Calculated properties

[r2SCAN+rVV10] ferroelectric orthorhombic (Pca2_1) HfO2 (001) film sandwiched between short-circuited SrO-terminated SrVO3(001) electrodes, 8 cation planes thick, cubic perovskite SrVO3 strained to fit the film, abrupt single-domain model, polarization counted from cubic fluorite, at the interface that the polarization points away from (remark: not checked against measurements; the electrode is strained by up to 7.2%): vertical distance between the outermost film cations and the electrode's surface plane = 3.20 Å, buckling Δz of the first electrode plane = 0.32 Å, net Bader charge on the half of the electrode adjacent to the interface = 2.49 e/nm², mean O Bader charge (outermost O sites of the film) = -1.33 e, Δz_max of the film's O beyond its outermost cations = 1.23 Å
[r2SCAN+rVV10] short-circuited V(001)/BaTiO3(001)/V(001) capacitor with a tetragonal P4mm film, 16 cation planes thick, ending in TiO2 below and BaO above, bcc V strained to fit the film, abrupt single-domain model, polarized away from the top interface, at the interface that the polarization points toward (remark: not checked against measurements; the electrode is strained by up to 5.9%): vertical distance between the outermost film cations and the electrode's surface plane = 1.92 Å, buckling Δz of the first electrode plane = 0.00 Å, net Bader charge on the half of the electrode adjacent to the interface = 3.75 e/nm², mean O Bader charge (outermost O sites of the film) = -1.30 e, Δz_max of the film's O beyond its outermost cations = -0.01 Å
[r2SCAN+rVV10] a shorted capacitor of tetragonal (P4mm) BaTiO3 (001) between SrO-ended SrRuO3(001) electrodes, 17 cation planes thick, ending in TiO2, cubic perovskite SrRuO3 strained to fit the film, abrupt single-domain model, with Hf in place of all the outermost cations at its top interface, polarized toward the top interface, at the interface that the polarization points away from (remark: not checked against measurements): vertical distance between the outermost film cations and the electrode's surface plane = 1.95 Å, buckling Δz of the first electrode plane = 0.07 Å, net Bader charge on the half of the electrode adjacent to the interface = 1.62 e/nm², mean O Bader charge (outermost O sites of the film) = -1.31 e, Δz_max of the film's O beyond its outermost cations = 0.10 Å
[r2SCAN+rVV10] a shorted capacitor of tetragonal (P4mm) PbTiO3 (001) between Cr(001) electrodes, 17 cation planes thick, ending in TiO2, bcc Cr strained to fit the film, abrupt single-domain model, at the interface that the polarization points away from (remark: not checked against measurements): vertical distance between the outermost film cations and the electrode's surface plane = 2.19 Å, buckling Δz of the first electrode plane = 0.00 Å, net Bader charge on the half of the electrode adjacent to the interface = 3.96 e/nm², mean O Bader charge (outermost O sites of the film) = -1.23 e, Δz_max of the film's O beyond its outermost cations = 0.32 Å
[r2SCAN+rVV10] Pt(111)/wz-Al0.67Sc0.33N(0001)/Pt(111) heterostructure under short-circuit conditions, 8 cation planes thick, ordered alloy with zigzag chains of the rarer cation, fcc Pt strained to fit the film, abrupt single-domain model, with 1/3 N removed for each outermost cation at its top interface, polarized toward the top interface, at the interface that the polarization points toward (remark: not checked against measurements): vertical distance between the outermost film cations and the electrode's surface plane = 1.99 Å, buckling Δz of the first electrode plane = 0.42 Å, net Bader charge on the half of the electrode adjacent to the interface = -10.72 e/nm², mean N Bader charge (outermost N sites of the film) = -2.28 e, Δz_max of the film's N beyond its outermost cations = -1.03 Å
[r2SCAN+rVV10] shorted Hf0.5Zr0.5O2-based FeCAP (Pca21 phase, (111) orientation) with VN(111) electrodes terminated by nitrogen, 6 cation planes thick, ordered alloy, rock-salt VN strained to fit the film, abrupt single-domain model, polarization counted from cubic fluorite, at the interface that the polarization points toward (remark: not checked against measurements; the electrode is strained by up to 6.9%; an electrode reconstructed): vertical distance between the outermost film cations and the electrode's surface plane = 3.08 Å, buckling Δz of the first electrode plane = 1.71 Å, net Bader charge on the half of the electrode adjacent to the interface = -0.96 e/nm², mean O Bader charge (outermost O sites of the film) = -1.31 e, Δz_max of the film's O beyond its outermost cations = 0.84 Å
[r2SCAN+rVV10] short-circuited TaC(111)/wz-AlN(0001)/TaC(111) heterostructure with each electrode terminated by its C plane, 8 cation planes thick, rock-salt TaC strained to fit the film, abrupt single-domain model, at the interface that the polarization points toward (remark: not checked against measurements): vertical distance between the outermost film cations and the electrode's surface plane = 1.99 Å, buckling Δz of the first electrode plane = 0.00 Å, net Bader charge on the half of the electrode adjacent to the interface = -7.26 e/nm², mean N Bader charge (outermost N sites of the film) = -2.38 e, Δz_max of the film's N beyond its outermost cations = -0.61 Å
[r2SCAN+rVV10] Pd(111)/wz-Al0.67Sc0.33N(0001)/Pd(111) heterostructure under short-circuit conditions, 8 cation planes thick, ordered alloy with zigzag chains of the rarer cation, fcc Pd strained to fit the film, abrupt single-domain model, at the interface that the polarization points toward (remark: not checked against measurements): vertical distance between the outermost film cations and the electrode's surface plane = 2.28 Å, buckling Δz of the first electrode plane = 0.30 Å, net Bader charge on the half of the electrode adjacent to the interface = -4.86 e/nm², mean N Bader charge (outermost N sites of the film) = -2.17 e, Δz_max of the film's N beyond its outermost cations = -0.44 Å
[r2SCAN+rVV10] MFM capacitor at V = 0 (film: Pca21 Hf0.5Zr0.5O2 (001), both electrodes: TaC (111) with Ta termination), 8 cation planes thick, ordered alloy, rock-salt TaC strained to fit the film, abrupt single-domain model, polarization counted from cubic fluorite, at the interface that the polarization points away from (remark: not checked against measurements): vertical distance between the outermost film cations and the electrode's surface plane = 2.93 Å, buckling Δz of the first electrode plane = 0.13 Å, net Bader charge on the half of the electrode adjacent to the interface = 5.17 e/nm², mean O Bader charge (outermost O sites of the film) = -1.35 e, Δz_max of the film's O beyond its outermost cations = 1.61 Å
[r2SCAN+rVV10] Al(111)/wz-Ga0.67Sc0.33N(0001)/Al(111) heterostructure under short-circuit conditions, 8 cation planes thick, ordered alloy with zigzag chains of the rarer cation, fcc Al strained to fit the film, single domain, at the interface that the polarization points away from (remark: not checked against measurements; an electrode reconstructed; an interface reacted): vertical distance between the outermost film cations and the electrode's surface plane = 2.48 Å, buckling Δz of the first electrode plane = 1.32 Å, net Bader charge on the half of the electrode adjacent to the interface = 24.57 e/nm², mean N Bader charge (outermost N sites of the film) = -2.35 e, Δz_max of the film's N beyond its outermost cations = 2.96 Å
[r2SCAN+rVV10] a shorted capacitor of tetragonal (P4mm) KNbO3 (001) between Rh-ended RhAl(001) electrodes, 17 cation planes thick, ending in NbO2, CsCl-type RhAl strained to fit the film, abrupt single-domain model, at the interface that the polarization points away from (remark: not checked against measurements; the electrode is strained by up to 5.6%): vertical distance between the outermost film cations and the electrode's surface plane = 2.19 Å, buckling Δz of the first electrode plane = 0.00 Å, net Bader charge on the half of the electrode adjacent to the interface = 0.19 e/nm², mean O Bader charge (outermost O sites of the film) = -1.18 e, Δz_max of the film's O beyond its outermost cations = 0.07 Å
[r2SCAN+rVV10] wurtzite-phase AlN (0001) layer between two grounded Ru (0001) contacts, 6 cation planes thick, hcp Ru strained to fit the film, abrupt single-domain model, at the interface that the polarization points toward (remark: not checked against measurements): vertical distance between the outermost film cations and the electrode's surface plane = 2.50 Å, buckling Δz of the first electrode plane = 0.04 Å, net Bader charge on the half of the electrode adjacent to the interface = -5.52 e/nm², mean N Bader charge (outermost N sites of the film) = -2.38 e, Δz_max of the film's N beyond its outermost cations = -0.63 Å